First-principles data

With a mean-field microkinetic model on r2SCAN+rVV10//rev-vdW-DF2 (worse than guessing on published processes), we obtain for thermal ALD of Rh on Rh(211) from Rh(acac)3, then H2 (doses: 10 Pa for 2 s then 100 Pa for 10 s, with 5 s purges, acac: acetylacetonate) (remark: this model missed its lab check; every site acts as a step edge in the model; the model has no sink for the precursor's carbon, so any that stays limits growth; saturation is unsure, as dense layers rebuild the surface; the slab's lower magnetic state isn't used; self-limited growth) a net Rh atom uptake per ALD cycle at 300 °C of 1.0 atoms/nm² and a net Rh atom uptake per ALD cycle at 400 °C of 1.0 atoms/nm².